uncharged aqueous species [Hf(HPO₄)(OH)₂(H₂O)₃], pentagonal bipyramidal, singlet, ligand bound by 2 phosphoryl O, protonated at phosphoryl O; ligand, in any protonation state: phosphate / B3LYP-D4/C-PCM with no outer waters / shortest bond length from Hf to the ligand's phosphoryl O: 2.191 Å / longest bond length from Hf to the ligand's phosphoryl O: 2.202 Å / d_min(Hf–OH): 1.994 angstrom / longest Hf–O(hydroxo) distance: 2.031 angstrom / Hf–Ow bond distance: 2.312 angstrom